{"compound": "orthorhombic PAsO4", "space_group": "No. 62", "method": "rev-vdW-DF2", "electron effective mass m* [m_e]": 1.17}